At the r²SCAN level, η-carbide Mo6Ni6C shows an atomic volume of 12.2 Å³/atom. At the r²SCAN level, the La2Fe2Co15(10-11) surface in R-3m shows an electron work function of 3.32 eV. At the r²SCAN level, ordered AgAlTe1.5S0.5 in C2 shows a magnetization M of 0.00 Bohr magnetons per atom. At the r²SCAN level, Ba2Ni3N2 in Aea2 shows an atomic volume of 19.3 Å³/atom. According to r2SCAN+U, Sr4Fe3O10 in I4/mmm has an atomic volume of 12.1 Å³/atom. At the HSE06 level, wurtzite MgTe in P63mc shows a computed band gap of 3.31 eV. In experiments on it, the band gap is 3.49 eV (β, wurtzite, direct). At the r2SCAN+rVV10 level, the (110) surface of Cu3SiTe4 in I-42m shows a surface energy σ of 0.60 J/m². According to r²SCAN, the CaPtGe(201) surface in Pnma has an electron work function of 3.31 eV. According to r²SCAN, LaAu in Pnma has a mass per unit volume of 10.10 g/cc, a formation energy ΔE_cp relative to the most competing phases of -73 meV/atom, an E_coh per atom of 4.57 eV per atom and a density of states at the Fermi level of 0.71 per eV per atom. According to HSE06, AgZn2AlTe4 in I-42m has a computed E_g (direct) of 2.08 eV. According to r²SCAN, the MnPd3O8(0001) surface in R-3m has a surface energy σ of 1.57 J/m². At the HSE06 level, Cu2ZnIn2S5 in Cm shows a computed band gap of 1.16 eV. According to r²SCAN, CaRu2Ga2B in P4/mmm has an atomic volume of 15.9 Å³/atom. According to r²SCAN, the LiSi2N3(110) surface in Cmc21 has an ionization energy of 5.68 eV. At the r²SCAN level, orthorhombic MnCoSi in Pnma shows a K_0 of 168 GPa. According to r²SCAN, BeCdSi2P4 in I-4 has an atomic volume of 18.9 Å³/atom.